DFT results

HSE predicts that Mg2ZnO3 in No. 139 has a net moment of 0.00 μB/atom. r²SCAN predicts that TaAu2 in No. 71 has a net moment of 0.00 μB/atom.